Computed values

When O on As's site in cubic BAs (F-43m) (charge +1, O relaxed off the site, no free-carrier scattering, 1e20 defects/cm³, 300 K, relaxation-time approximation) is calculated with r2SCAN + T-matrix and Boltzmann transport (remark: this method missed its lab check on dopants that give free carriers), the phonon frequency (below which 50% of the heat is carried) is 1.8 THz and the phonon mean free path (below which 50% of the heat is carried) is 710 nm. When a gallium substitutional on silicon (Ga_{Si}) in zinc-blende SiC (charge state -1, free-carrier scattering neglected, defect concentration 1 × 10²⁰ cm⁻³, T = 300 K, RTA) is calculated with r2SCAN + T-matrix and Boltzmann transport (remark: this method missed its lab check on dopants that give free carriers; the defect's scattering is probably a little low; may not be converged in the phonon mesh), the phonon frequency (below which 50% of the heat is carried) is 2.6 THz and the phonon mean free path (below which 50% of the heat is carried) is 1900 nm. When an antimony substitutional on silicon (Sb_{Si}) in β-Si3N4 (#176) (BTE-RTA, T = 300 K, n_def = 1 × 10^20 cm^-3, charge q = -1, Sb relaxed into a vacancy–Sb_i-like complex, phonon–electron scattering omitted) is calculated with r2SCAN + T-matrix and Boltzmann transport (remark: this method missed its lab check on dopants that give free carriers; the defect's scattering is probably a little low; this method makes the pure crystal's conductivity far too high), the phonon frequency (below which 50% of the heat is carried) is 2.7 THz and the phonon mean free path (below which 50% of the heat is carried) is 150 nm. When Mo on Zn's site in wurtzite ZnO (P63mc) (charge +4, no free-carrier scattering, 1e20 defects/cm³, 300 K, relaxation-time approximation) is calculated with HSE06 (partly with r2SCAN force constants) + T-matrix and Boltzmann transport (remark: the same calculation in r2SCAN missed its lab check on dopants that give free carriers; the defect's scattering is probably a little low; the change in the bonds probably reaches beyond the atoms calculated; rough, as an atom is too loosely held to be harmonic), the phonon frequency (below which 50% of the heat is carried) is 1.6 THz and the phonon mean free path (below which 50% of the heat is carried) is 42 nm. We ran HSE06 (partly with r2SCAN force constants) + T-matrix and Boltzmann transport on interstitial Mg in C (Fd-3m) (charge +2, no free-carrier scattering, 1e20 defects/cm³, 300 K, relaxation-time approximation) (remark: the same calculation in r2SCAN missed its lab check on dopants that give free carriers; from a small supercell, whose images affect the defect strongly) and found that its phonon frequency (below which 50% of the heat is carried) is 4.4 THz and its phonon mean free path (below which 50% of the heat is carried) is 3300 nm. When a phosphorus substitutional on aluminum (P_{Al}) in alpha-Al2O3 (defect charge q = 0, n_def = 1 × 10^20 cm^-3, T = 300 K, RTA solution) is calculated with PBEsol (partly with r2SCAN force constants) + T-matrix and Boltzmann transport (remark: the same calculation in r2SCAN missed its lab check), the phonon frequency (below which 50% of the heat is carried) is 4.1 THz and the phonon mean free path (below which 50% of the heat is carried) is 47 nm. We ran HSE06 (partly with r2SCAN force constants) + T-matrix and Boltzmann transport on an erbium substitutional on zinc (Er_{Zn}) in ZnInGaO4 (#160) (ordered structure, +1 charge state, defect concentration 1×10²⁰ cm⁻³, 300 K, RTA, electron-phonon scattering neglected) (remark: the same calculation in r2SCAN missed its lab check on dopants that give free carriers; the defect's scattering is probably a little low; the real, disordered material conducts heat much less well) and found that its phonon frequency (below which 50% of the heat is carried) is 1.3 THz and its phonon mean free path (below which 50% of the heat is carried) is 190 nm. When a zinc substitutional on gallium (Zn_{Ga}) in β-Ga2O3 (#12) (RTA at 300 K, tetrahedral Ga position, charge state -1, 1 × 10²⁰ defects per cm³, phonon–carrier scattering not included) is calculated with HSE06 (partly with r2SCAN force constants) + T-matrix and Boltzmann transport (remark: the same calculation in r2SCAN missed its lab check on dopants that give free carriers; the defect's scattering is probably a little low), the phonon frequency (below which 50% of the heat is carried) is 2.2 THz and the phonon mean free path (below which 50% of the heat is carried) is 76 nm. We ran HSE06 (partly with r2SCAN force constants) + T-matrix and Boltzmann transport on a sulfur substitutional on arsenic (S_{As}) in cubic GaAs (charge state +1, free-carrier scattering neglected, defect concentration 1 × 10²⁰ cm⁻³, T = 300 K, RTA) (remark: the same calculation in r2SCAN missed its lab check on dopants that give free carriers; the defect's scattering is probably a little low) and found that its phonon frequency (below which 50% of the heat is carried) is 1.7 THz and its phonon mean free path (below which 50% of the heat is carried) is 230 nm. We ran r2SCAN + T-matrix and Boltzmann transport on Si on N's site in wurtzite AlN (P63mc) (charge -1, no free-carrier scattering, 1e20 defects/cm³, 300 K, relaxation-time approximation) (remark: this method missed its lab check on dopants that give free carriers; the defect's scattering is probably a little low; the change in the bonds probably reaches beyond the atoms calculated) and found that its phonon frequency (below which 50% of the heat is carried) is 3.1 THz and its phonon mean free path (below which 50% of the heat is carried) is 490 nm. When a carbon substitutional on indium (C_{In}) in ZB InP (charge state +1, free-carrier scattering neglected, defect concentration 1 × 10²⁰ cm⁻³, T = 300 K, RTA) is calculated with HSE06 (partly with r2SCAN force constants) + T-matrix and Boltzmann transport (remark: the same calculation in r2SCAN missed its lab check on dopants that give free carriers; the defect's scattering is probably a little low), the phonon frequency (below which 50% of the heat is carried) is 1.2 THz and the phonon mean free path (below which 50% of the heat is carried) is 600 nm. When a niobium substitutional on magnesium (Nb_{Mg}) in rock-salt MgO (charge state +3, free-carrier scattering neglected, defect concentration 1 × 10²⁰ cm⁻³, T = 300 K, RTA) is calculated with PBEsol (partly with r2SCAN force constants) + T-matrix and Boltzmann transport (remark: the same calculation in r2SCAN missed its lab check on dopants that give free carriers; the defect's scattering is probably a little low), the phonon frequency (below which 50% of the heat is carried) is 5.7 THz and the phonon mean free path (below which 50% of the heat is carried) is 26 nm. We ran r2SCAN + T-matrix and Boltzmann transport on Mg on Ga's site in zinc-blende GaSb (F-43m) (charge -1, no free-carrier scattering, 1e20 defects/cm³, 300 K, relaxation-time approximation) (remark: this method missed its lab check on dopants that give free carriers; the defect's scattering is probably a little low) and found that its phonon frequency (below which 50% of the heat is carried) is 1.1 THz and its phonon mean free path (below which 50% of the heat is carried) is 410 nm. When an interstitial aluminum atom (Al_{i}) in bixbyite In2O3 (#206) (charge state +3, free-carrier scattering neglected, defect concentration 1 × 10²⁰ cm⁻³, T = 300 K, RTA) is calculated with HSE06 (partly with r2SCAN force constants) + T-matrix and Boltzmann transport (remark: the same calculation in r2SCAN missed its lab check on dopants that give free carriers; the defect's scattering is probably a little low), the phonon frequency (below which 50% of the heat is carried) is 1.2 THz and the phonon mean free path (below which 50% of the heat is carried) is 160 nm. When Ru on B's site in zinc-blende BP (F-43m) (charge +1, no free-carrier scattering, 1e20 defects/cm³, 300 K, relaxation-time approximation) is calculated with r2SCAN + T-matrix and Boltzmann transport (remark: this method missed its lab check on dopants that give free carriers), the phonon frequency (below which 50% of the heat is carried) is 6.0 THz and the phonon mean free path (below which 50% of the heat is carried) is 100 nm. We ran HSE06 (partly with r2SCAN force constants) + T-matrix and Boltzmann transport on a carbon substitutional on phosphorus (C_{P}) in cubic AlP (charge state -1, free-carrier scattering neglected, defect concentration 1 × 10²⁰ cm⁻³, T = 300 K, RTA) (remark: the same calculation in r2SCAN missed its lab check on dopants that give free carriers; the defect's scattering is probably a little low) and found that its phonon frequency (below which 50% of the heat is carried) is 2.4 THz and its phonon mean free path (below which 50% of the heat is carried) is 400 nm.